{"formula": "MnCoP6", "sg": "C2/m", "case": "neutral Mn vacancy, 32-atom cell", "xc": "DFT (PBEsol)", "DOS within ~0.4 eV of E_F [states/eV per atom]": 0.420, "near-E_F spin polarization [%]": -43.07, "total magnetic moment per cell [Bohr magnetons]": 3.151, "maximum atom-resolved spin moment [Bohr magnetons]": 1.470}
{"formula": "W3NbSe6Te2", "sg": "P3m1", "case": "As(Te) (site 1 of 2), 1 in every 6 substituted", "xc": "r2SCAN meta-GGA", "DOS within ~0.4 eV of E_F [states/eV per atom]": 0.388}
{"formula": "Zr2Co2Al", "sg": "P4/mbm", "case": "neutral Co-on-Al antisite, 30-atom cell", "xc": "HSE06 hybrid DFT", "DOS within ~0.4 eV of E_F [states/eV per atom]": 0.435, "near-E_F spin polarization [%]": 19.15, "total magnetic moment per cell [Bohr magnetons]": 12.1, "maximum atom-resolved spin moment [Bohr magnetons]": 1.944}
{"formula": "Hf4NiAl", "sg": "P4/mcc", "case": "neutral Ni-on-Al antisite, 24-atom cell", "xc": "HSE06 hybrid DFT", "DOS within ~0.4 eV of E_F [states/eV per atom]": 0.921}
{"formula": "Zn2HfMg", "sg": "Fm-3m", "xc": "GAM", "DOS within ~0.4 eV of E_F [states/eV per atom]": 0.362}
{"formula": "Cr4GeSe8", "sg": "R-3m", "case": "Pb(Cr) (site 2 of 2), 1 in every 8 substituted", "xc": "WC", "DOS within ~0.4 eV of E_F [states/eV per atom]": 0.532, "near-E_F spin polarization [%]": 58.29, "total magnetic moment per cell [Bohr magnetons]": 18.23, "maximum atom-resolved spin moment [Bohr magnetons]": 3.052}
{"formula": "Ga2TaTi3N2", "sg": "P3m1", "case": "Cd(Ga) (next to 6 Ga and 6 Ti), 1 in every 8 substituted", "xc": "r2SCAN meta-GGA", "DOS within ~0.4 eV of E_F [states/eV per atom]": 0.441}
{"formula": "La4PoTe3", "sg": "Pm-3m", "xc": "DFT (PBEsol)", "DOS within ~0.4 eV of E_F [states/eV per atom]": 0.684}
{"formula": "InIr2Ti", "sg": "I4/mmm", "case": "N(i)^{0}, supercell size: 32 atoms", "xc": "DFT (PBEsol)", "DOS within ~0.4 eV of E_F [states/eV per atom]": 0.359}
{"formula": "C15 TiCo2", "sg": "Fd-3m", "case": "Ge substituting for Ti, 12.5% Ge", "xc": "r2SCAN meta-GGA", "DOS within ~0.4 eV of E_F [states/eV per atom]": 1.002, "near-E_F spin polarization [%]": -35.06, "total magnetic moment per cell [Bohr magnetons]": 17.08, "maximum atom-resolved spin moment [Bohr magnetons]": 1.548}
{"formula": "TaHfC2", "sg": "R-3m", "xc": "revTPSS", "DOS within ~0.4 eV of E_F [states/eV per atom]": 0.269}
{"formula": "CdYb2S4", "sg": "I41/amd", "case": "Bi(Cd), 1 in every 4 substituted", "xc": "HSE06 hybrid DFT", "remark": "doubtful", "DOS within ~0.4 eV of E_F [states/eV per atom]": 0.638}
{"formula": "Pt2CaO4", "sg": "P42/mmc", "case": "N(i)^{0}, supercell size: 28 atoms", "xc": "DFT (PBEsol)", "DOS within ~0.4 eV of E_F [states/eV per atom]": 0.423}
{"formula": "Pt3CoCa2Si4", "sg": "P-4m2", "case": "Ca(i)^{0}, supercell size: 30 atoms", "xc": "HSE06 hybrid DFT", "remark": "doubtful: the cells may be in different spin or electronic states, so their differences needn't come from the stated change", "DOS within ~0.4 eV of E_F [states/eV per atom]": 0.310, "near-E_F spin polarization [%]": 3.62, "total magnetic moment per cell [Bohr magnetons]": 3.205, "maximum atom-resolved spin moment [Bohr magnetons]": 1.466}
{"formula": "PdAu2Cu4Sn5", "sg": "P3m1", "case": "neutral Pd-on-Cu antisite (site 3 of 4), 36-atom cell", "xc": "r2SCAN+SOC", "DOS within ~0.4 eV of E_F [states/eV per atom]": 0.402}
{"formula": "CoIr2Ru", "sg": "I-4m2", "case": "Pt(Ru), with 12.5% platinum", "xc": "r2SCAN meta-GGA", "remark": "doubtful: the cells may be in different spin or electronic states, so their differences needn't come from the stated change", "DOS within ~0.4 eV of E_F [states/eV per atom]": 0.952}
{"formula": "MgHf3N", "sg": "Cmcm", "case": "As substituting for N, 25% As", "xc": "r2SCAN meta-GGA", "DOS within ~0.4 eV of E_F [states/eV per atom]": 0.514}
{"formula": "GaZnPdSr", "sg": "R3m", "xc": "HSE06 hybrid DFT", "DOS within ~0.4 eV of E_F [states/eV per atom]": 0.365}
{"formula": "TiNbCo4Al2", "sg": "P-4m2", "case": "Zr substituting for Ti, 1 in 4", "xc": "vdW-DF", "DOS within ~0.4 eV of E_F [states/eV per atom]": 0.860}
{"formula": "NiScSi3", "sg": "Cmmm", "xc": "r2SCAN+rVV10", "DOS within ~0.4 eV of E_F [states/eV per atom]": 0.236}
{"formula": "TiCu2Al", "sg": "Fm-3m", "case": "Re substituting for Cu, 6.25% Re", "xc": "HSE06 hybrid DFT", "DOS within ~0.4 eV of E_F [states/eV per atom]": 0.316}
{"formula": "Rh5NiPt4Co4", "sg": "Pm", "xc": "DFT (PBEsol)", "DOS within ~0.4 eV of E_F [states/eV per atom]": 1.409, "near-E_F spin polarization [%]": -17.27, "maximum atom-resolved spin moment [Bohr magnetons]": 1.868, "E_mix (ref. Co2Pt2Ni3 and Co2Pt2Rh3, both R3m) [meV atom⁻¹]": 6.108}
{"formula": "Cu3NiSc4", "sg": "P4/mmm", "xc": "r2SCAN+rVV10", "DOS within ~0.4 eV of E_F [states/eV per atom]": 0.697}
{"formula": "GaTaHf", "sg": "Ima2", "xc": "HSE06 hybrid DFT", "DOS within ~0.4 eV of E_F [states/eV per atom]": 0.320}